## Mo₆TaZr (Amm2)
MACE-MPA-0 (machine-learned potential) results
bulk modulus B: 269 GPa

## Mn₂NiCo (P6̄m2)
MACE-MPA-0 (machine-learned potential) results
bulk modulus B: 173 GPa

## MgCd (Pmma)
LDA results
bulk modulus B: 66 GPa

## AlFeMn₂ (Fm3̄m)
PET-OMat-S (machine-learned potential) results
remark: not the ground state
bulk modulus B: 98 GPa

## AlInAsSb (P4/mmm)
PBEsol results
bulk modulus B: 70 GPa

## ZnCdK₂F₆ (Fm3̄m)
PBEsol results
bulk modulus B: 72 GPa

## Al₃CuAg (Imm2)
PET-OMat-S (machine-learned potential) results
bulk modulus B: 91 GPa

## AlNb₂ (I4/mmm)
r²SCAN results
bulk modulus B: 156 GPa

## Mg2Cd2S3Se (R3m)
PET-OMat-S (machine-learned potential) results
bulk modulus B: 51 GPa

## stannite CdCu₂SiTe₄ (I4̄2m)
r²SCAN results
bulk modulus B: 57 GPa

## NiCoZr₄Ge₂Si₂ (Cm)
PET-OMat-S (machine-learned potential) results
bulk modulus B: 144 GPa

## Pd₃HfTe₂Se₆ (P1)
PET-OMAD-S (machine-learned potential) results
bulk modulus B: 51 GPa

## AgCaSe₂ (P4/mmm)
WC results
bulk modulus B: 65 GPa

## KSbBr₄ (C2/m)
PBEsol+D3 results
bulk modulus B: 23 GPa

## Hf₆GeSi (Pm3̄)
PET-OMAD-S (machine-learned potential) results
bulk modulus B: 114 GPa

## ZnHgMgS₃ (P3m1)
PET-OMAD-S+D3(BJ) (machine-learned potential) results
bulk modulus B: 67 GPa

## Al₅Cu₂NiRu₂ (Cm)
SevenNet-l3i5 (machine-learned potential) results
bulk modulus B: 134 GPa

## Co₂IrW (Cmcm)
PET-OMat-S (machine-learned potential) results
bulk modulus B: 274 GPa

## C₆H₈I₄Hg₂N₂ (P1̄)
PET-MAD-S 1.6+D3(BJ) (machine-learned potential) results
bulk modulus B: 10 GPa

## TiLa₄TeSe₂ (I4/mmm)
SevenNet-0 (machine-learned potential) results
bulk modulus B: 47 GPa

## Ni₄PtFe₃ (C2/m)
EAM (force field) results
bulk modulus B: 169 GPa

## Zn₄HgCd₃Te₈ (R3m)
Stillinger-Weber (force field) results
bulk modulus B: 48 GPa

## Zr₅Se₃S (Cm)
MACE-MPA-0 (machine-learned potential) results
bulk modulus B: 82 GPa

## Ga₂Tl (I4/mmm)
PBEsol results
bulk modulus B: 47 GPa